Simulation summary

1. NaCa3AlAs2Se2 (space group P21/c): r²SCAN+rVV10 formation energy -1.54 eV/atom
2. W11OsAl8O48 (space group P2): r²SCAN formation energy -2.50 eV/atom
3. Zn6Cu12Ge5TeSe24 (space group C2): HSE06 formation energy -0.44 eV/atom
4. La3Zn3As3N2 (space group P21/m): r²SCAN+rVV10 formation energy -1.07 eV/atom